HSE06 gives monoclinic ordered Ba0.5Ca0.5N2 (C2, No. 5) a density of states within about 0.4 eV of the Fermi level of 0.377 states/eV per atom.
r2SCAN gives orthorhombic Ag2CuZn3 (Cmmm, No. 65) a lattice constant a of 4.246 Å, a lattice constant b of 12.75 Å, a lattice constant c of 6.436 Å, a density of 9.064 g/cm³, a mean distance to the nearest neighbour of 2.589 Å and a shortest distance between two atoms of 2.542 Å.